DFT results

transition-state theory on r²SCAN+rVV10 predicts that the etch step (*Si)2(*SiCl)SiCl + H2O(g) → (*Si)2SiCl(OH) + *SiHCl (H2O breaking the Si-Si dimer bond) on Cl-terminated Si(100)-(2×1) (one Cl per dimer atom) (simulation cell of 1.18 nm²) (remark: this method missed its lab check on barriers) has a base-10 logarithm of the reaction rate in s⁻¹ per unoccupied site, starting from the gaseous reactant at 1 Torr and 25 °C of -16.7, a base-10 logarithm of the reaction rate in s⁻¹ per unoccupied site, starting from the gaseous reactant at 1 Torr and 250 °C of -8.6, a base-10 logarithm of the reaction rate in s⁻¹ per unoccupied site, starting from the gaseous reactant at 1 Torr and 600 °C of -4.2 and a log10 of the rate constant in s⁻¹ for passage from the adsorbed state through the TS at 25 °C of -8.9.
transition-state theory on rev-vdW-DF2//r²SCAN+rVV10 predicts that the etch step (*O)2SiF2 + FNO(g) → (*O)SiF3 + *ONO (FNO breaking the Si-O back bond) on a-SiO₂ with 4.1 F atoms/nm² (Si site with initial bond lengths Si-F 1.56, 1.58 Å and Si-O 1.60, 1.61 Å, breaking the 1.61 Å bond, 1.45 nm² cell) (remark: r2SCAN+rVV10 missed its lab check on barriers; a lower path may exist; one patch of a glass that a learned potential made; one site of one small amorphous model; the surface is metastable, as it has a lower form) has a base-10 logarithm of the reaction rate in s⁻¹ per unoccupied site, starting from the gaseous reactant at 1 Torr and 25 °C of -1.8, a base-10 logarithm of the reaction rate in s⁻¹ per unoccupied site, starting from the gaseous reactant at 1 Torr and 250 °C of -0.6, a base-10 logarithm of the reaction rate in s⁻¹ per unoccupied site, starting from the gaseous reactant at 1 Torr and 600 °C of 0.3, a log10 of the rate constant in s⁻¹ for passage from the adsorbed state through the TS at 25 °C of 4.2, a log10 of the rate constant in s⁻¹ for passage from the adsorbed state through the TS at 250 °C of 7.1 and a log10 of the rate constant in s⁻¹ for passage from the adsorbed state through the TS at 600 °C of 8.6.